Calculated properties

Formula	Case	Theory	Remark	Result
a 6-layer stack of BN in Ab Bc Ab Bc Ca Ab stacking	sites lettered from the bottom, anions in capitals	rev-vdW-DF2	not checked against measurements	avg. ESP at layer 2 atoms minus avg. ESP at layer 1 atoms (bottom-up numbering) 157.1 mV; avg. ESP at layer 3 atoms minus avg. ESP at layer 2 atoms (bottom-up numbering) -128.9 mV; avg. ESP at layer 4 atoms minus avg. ESP at layer 3 atoms (bottom-up numbering) 136.5 mV; avg. ESP at layer 5 atoms minus avg. ESP at layer 4 atoms (bottom-up numbering) 139.9 mV; avg. ESP at layer 6 atoms minus avg. ESP at layer 5 atoms (bottom-up numbering) 108.0 mV
6-layer WSe₂ stacked AbA BcB AbA CaC BcB CaC from bottom to top	stacking written from the bottom layer up, anion sites capitalized	r²SCAN+rVV10	not checked against measurements	avg. ESP at layer 2 atoms minus avg. ESP at layer 1 atoms (bottom-up numbering) -39.0 mV; interlayer charge transfer (electrons moving from layer 1 up to layer 2) 1.37 ×10¹² cm⁻²; avg. ESP at layer 3 atoms minus avg. ESP at layer 2 atoms (bottom-up numbering) 48.2 mV; interlayer charge transfer (electrons moving from layer 2 up to layer 3) -1.48 ×10¹² cm⁻²; avg. ESP at layer 4 atoms minus avg. ESP at layer 3 atoms (bottom-up numbering) 49.3 mV; interlayer charge transfer (electrons moving from layer 3 up to layer 4) -1.46 ×10¹² cm⁻²
a 5-layer stack of MoSe2 in AbA BcB AbA BcB CaC stacking	sites lettered from the bottom, anions in capitals	r²SCAN+rVV10	not checked against measurements	avg. ESP at layer 2 atoms minus avg. ESP at layer 1 atoms (bottom-up numbering) -38.4 mV; interlayer charge transfer (electrons moving from layer 1 up to layer 2) 1.42 ×10¹² cm⁻²; avg. ESP at layer 3 atoms minus avg. ESP at layer 2 atoms (bottom-up numbering) 46.3 mV; interlayer charge transfer (electrons moving from layer 2 up to layer 3) -1.54 ×10¹² cm⁻²; avg. ESP at layer 4 atoms minus avg. ESP at layer 3 atoms (bottom-up numbering) -48.3 mV; interlayer charge transfer (electrons moving from layer 3 up to layer 4) 1.54 ×10¹² cm⁻²